Calculated properties

When Sr2ZrPbS6 (P-3m1) (at 4.5 GPa) is calculated with HSEsol, the calculated band gap is 0.00 eV. We ran LDA on rock-salt MgTe (uniaxial [111] strain of +2%) and found that its calculated band gap is 0.28 eV. When unstrained MgTe (phase not stated) is measured, the band gap is 3.49 eV. We ran HSE06@PBE on LuTaO₄ (P4̄m2, no. 115) (5 GPa) and found that its calculated band gap is 4.50 eV. We ran HSE06@PBE on a 2D sheet of SnGeBi₄Te₈ and found that its calculated band gap is 1.02 eV.